1. Mn6Bi2P (No. 189): DFT (PBEsol) (remark: doubtful: it relaxed to a cell whose proportions differ from the given one's by over 8%) volume 15.1 Å³ per atom